Q: What does LAK ΔSCF on r²SCAN geometries give for a Zn atom (with a share of the trapped electrons; neighbours O at 1.93, 2.02 and 2.24 Å; nearest metal Zn at 2.42 Å; 3.48 Å from the defect) at interstitial H (charge -1; as a hydroxyl; nearest metals In at 2.7 Å, In at 2.8 Å, Ga at 3.2 Å, In at 3.5 Å and Zn at 3.5 Å) in a-InGaZnO<sub>4</sub> obtained at a quenching rate of 270 K ps⁻¹ (remark: not checked against measurements; a learned potential made the glass; it may ionize in a larger cell; metals trap two of the electrons, and in HSE06 such forms are almost never as stable as charge +1; without the cell's charged background, about 0.2 eV higher per unit of positive charge)?
A: The Zn 2p core-level shift (CLS) from the mean Zn binding energy in the pristine film is -0.28 eV.